DFT-PBE gives Pb2BiNbO6 (space group Pmm2) an energy of formation of -1.55 eV/atom.
GLLB-SC predicts that GaAlBN₃ (space group P3m1) (P = 1.5 GPa) has a mean electron mass of 0.36 m_e.